With SCAN, we obtain for NaAu3SnTe4 (P-43m) (remark: doubtful: it includes the strain energy of another functional's geometry) a ΔE_f of -0.05 eV/atom.